First-principles data

SiBr2* on Si-terminated t-WSi2(112); r²SCAN+rVV10//rev-vdW-DF2 (remark: the same calculation in rev-vdW-DF2 missed its lab check on binding energies); harmonic free energy of adsorption at 10 Pa and 200 °C: -1.32 eV; harmonic free energy of adsorption at 10 Pa and 300 °C: -1.06 eV; harmonic free energy of adsorption at 10 Pa and 400 °C: -0.79 eV
amorphous HfO2 surface with an OH density of 6.7 nm⁻², tetrakis(ethylmethylamido)hafnium adsorbed on a full inhibitor layer of butanethiol (bound by BuSH + OH* → C4H9S* + H2O; 3.3 per nm²), in-plane cell area 1.19 nm²; transition-state theory on rev-vdW-DF2//r²SCAN+rVV10 (remark: not checked against measurements; one patch of a glass that a learned potential made; with estimated vibrations); log10(k_des/s⁻¹) for molecular desorption at 150 °C: 12.6
bare Ru(0001), reaction Hf(NEtMe)4 → C12H31HfN4* + H* (by C-H scission; Hf(NEtMe)4 = tetrakis(ethylmethylamido)hafnium) at a full inhibitor layer of acetic acid (bound by AcOH → C2H3O2* + ½ H2; 7.6 per nm²), 1.57 nm² cell; r²SCAN+rVV10 (remark: not checked against measurements; from a constrained structure, not a true saddle; the inhibitors move aside, over an unknown barrier); TS energy relative to separated reactants: 2.96 eV; ΔE‡ (from the adsorbed state): 3.67 eV; transition-state destabilization by the inhibitor (positive if raised), inhibited minus uninhibited surface at their respective best sites: 6.41 eV
InGaZnO4 (amorphous), O atom (bonded to 2 In and 1 Ga; 3.35 Å from the defect) at interstitial H (charge -1; as H on metal; nearest metals Ga at 1.6 Å, Ga at 2.6 Å, In at 2.7 Å, Zn at 2.9 Å and Ga at 3.0 Å); LAK on r²SCAN geometries (remark: such values missed their lab check; a learned potential made the glass; usually not the lowest form at this charge); C_Q(¹⁷O): 5.50 MHz
alpha-AlF3 in R-3c, Na interstitial (Na(i)), μ_i = μ_i(pure element) for every species; rev-vdW-DF2 with HSE06 band edges (remark: a lower state may be missing; not checked against measurements); defect formation energy E^f for a mid-gap Fermi level: -1.90 eV; q minimizing the formation energy E_f(q) at E_F = E_g/2 above the VBM: 1 e
Ga2O3 (amorphous), O atom (bonded to 4 Ga at 1.97 to 2.24 Å), no defects, quench #2; LAK on r²SCAN geometries (remark: such values missed their lab check; a learned potential made the glass); C_Q(¹⁷O): 2.78 MHz
wurtzite ZnO, vacancy–Si complex (V(Zn)–Si(Zn)), charge-state-specific ground-state geometry; HSE06 (remark: not checked against measurements); defect level E(+1/0) − E_v, hydrostatic strain with ΔV/V₀ = -1.5%: 0.531 eV; defect level E(+1/0) − E_v, hydrostatic strain with ΔV/V₀ = +1.5%: 0.605 eV; Fermi level above E_V at which the stable charge state changes between +1 and 0, with -2% biaxial strain in the (001) plane: 0.505 eV; Fermi level above E_V at which the stable charge state changes between +1 and 0, with +2% biaxial strain in the (001) plane: 0.627 eV; ε(+1/0) − E_VBM for the lowest-energy orientation under [100] uniaxial stress at -1% strain: 0.549 eV; ε(+1/0) − E_VBM for the lowest-energy orientation under [100] uniaxial stress at +1% strain: 0.567 eV
N_O in amorphous In-Ga-Zn-O (In:Ga:Zn = 2:1:1), O site originally coordinated by Ga (1.84 Å), Zn (1.86 Å) and In (2.14 Å); HISS (remark: a learned potential made the glass; not checked against measurements, and a related check on crystals missed; one site in one model; includes a lasting rearrangement of the glass); (−/+) thermodynamic transition level below the conduction band edge: 0.73 eV; (−/+) thermodynamic transition level above the valence band edge: 2.63 eV
alpha-quartz SiO2 in P3221, F on O's site next to P on Si's site, charge 0; r2SCAN; Bader charge of one Si atom 3.3 Å from the defect center: 3.22 e; Bader charge of one O atom 3.5 Å from the defect center: -1.61 e; Bader charge of one O atom 3.6 Å from the defect center: -1.61 e; Bader charge of one O atom 3.8 Å from the defect center: -1.62 e; Bader charge of one O atom 3.9 Å from the defect center: -1.61 e; O Bader charge (mean of 2 atoms, 4.0 Å from defect centre): -1.62 e
diamond cubic Si in Fd-3m, O–S complex (O(i)–S(Si)), charge +1, C1 symmetry, local vibrational mode: the highest of 2, an asymmetric Si-O-Si stretch; r2SCAN; wave number within the harmonic approximation: 1102 cm^-1; vibrational wavenumber in the harmonic approximation using a cell with 64 sites and a single k point: 1114 cm^-1; harmonic frequency ω with the defect oxygen atom labeled as ¹⁸O instead of ¹⁶O: 1053 cm^-1
a-InZnO (In:Zn = 1:1), O atom (bonded to 1 In and 3 Zn; 3.01 Å from the defect) at interstitial H (charge -1; as H on metal; nearest metals Zn at 1.7 Å, Zn at 1.8 Å, In at 2.2 Å, Zn at 3.3 Å and Zn at 3.3 Å); r2SCAN (remark: such values missed their lab check; a learned potential made the glass; usually not the lowest form at this charge; includes a lasting rearrangement of the glass); C_Q(¹⁷O): 1.55 MHz; asymmetry η_Q of the quadrupole coupling tensor: 0.64
amorphous Al2O3 surface with an OH density of 7.2 nm⁻², reaction O-H* + Ru(tmm)(CO)3 → O-Ru(CO)3(tmm·H)* (Ru(tmm)(CO)3 = tricarbonyl(trimethylenemethane)ruthenium) at a full inhibitor layer of aniline (bound by aniline + OH* → C6H6N* + H2O; 4.5 per nm²), less one molecule per cell,, in-plane cell area 1.11 nm², pressure of the gas 10 Pa; transition-state theory on optB88-vdW//r²SCAN+rVV10 (remark: not checked against measurements; a surface atom is drawn up, over an unknown barrier; from a constrained structure, not a true saddle; one patch of a glass that a learned potential made; the slab has a lower form; with estimated vibrations); log k (base 10, k in s⁻¹) for the surface reaction from the adsorbed state at 250 °C: -22.2